First-principles data

transition-state theory on rev-vdW-DF2//r²SCAN+rVV10 run on methylated amorphous SiO2 (a model of SiOCH), with 2.8 Si-CH3 and 1.4 OH per nm², TaCl5 adsorbed on a full inhibitor layer of (dimethylamino)trimethylsilane (bound by SiMe3(NMe2) + H* → SiC3H9* + C2H7N; 0.7 per nm²), 1.45 nm² cell, gas at 10 Pa (remark: not checked against measurements; one patch of a glass that a learned potential made; the slab may have a lower form; with estimated vibrations) finished: log10 of the equilibrium fractional coverage by the intact molecule, ignoring reactions (400 °C) = -10.4